Relaxed structures from a DFT study of the gas-phase protolysis In(CH3O)2F + CH3OH → In(CH3O)3 + HF

They can include metastable forms and fragments. Learned potentials proposed many of the starting structures.

A free molecule (2 C, 1 F, 6 H, 1 In and 2 O atoms, singlet), relaxed in ωB97X-D3(BJ):
12
pbc="F F F"
In 0.116 -0.021 -0.059
C 1.325 -0.696 2.509
H 0.362 -1.172 2.762
H 2.133 -1.297 2.958
H 1.343 0.305 2.978
O 1.558 -0.624 1.108
C -1.096 0.65 -2.63
H -0.851 1.011 -3.643
H -1.773 -0.218 -2.731
H -1.645 1.451 -2.104
O 0.121 0.299 -1.984
F -1.594 0.312 0.836

The reactants' complex (3 C, 1 F, 10 H, 1 In and 3 O atoms, singlet), relaxed in ωB97X-D3(BJ):
18
pbc="F F F"
In -0.625 0.129 -0.284
C -1.284 -1.181 2.278
H -0.784 -2.095 1.904
H -1.11 -1.127 3.368
H -2.373 -1.307 2.122
O -0.791 0.001 1.68
C -0.43 -1.246 -2.868
H -0.476 -2.23 -3.366
H -1.255 -0.627 -3.267
H 0.523 -0.765 -3.164
O -0.52 -1.443 -1.47
F -1.192 1.823 -1.15
C 1.905 1.614 1.033
H 2.746 2.308 0.893
H 1.164 2.029 1.732
H 2.274 0.662 1.433
O 1.301 1.323 -0.244
H 0.926 2.132 -0.631
